First-principles data

RuAl in Pm-3m, under a constant hydrostatic pressure of 4 GPa, in shear on (110) along [001], other stresses relaxed, stress and strain counted from the hydrostatic state | r2SCAN (remark: run without spin, though a magnetic state lies lower at the highest stress; past the first instability in r2SCAN) | shortest Ru–Al bond length at peak stress among bonds present in the unstrained crystal 2.42 Å | max. Ru-Al interatomic distance at max. stress (zero-strain neighbor list) 2.98 Å | d_min(Ru–Ru) at peak stress (neighbor pairs of the unstrained lattice) 2.94 Å | maximum Ru-Ru distance at maximum stress among pairs that are neighbors at zero strain 3.07 Å | d_min(Al–Al) at peak stress (neighbor pairs of the unstrained lattice) 2.94 Å | maximum Al-Al distance at maximum stress among pairs that are neighbors at zero strain 3.07 Å
Ru substituting for Ni at the Σ3 (112)[1-10] symmetric tilt grain boundary in CsCl-type NiAl, 2.49 solute atoms per nm² | r2SCAN | shortest Ru–Al interatomic distance 2.50 Å | shortest Ru–Ni interatomic distance 2.88 Å | ruthenium solute charge by Bader partitioning -3.29 e | normal expansion relative to the clean grain boundary 0.05 Å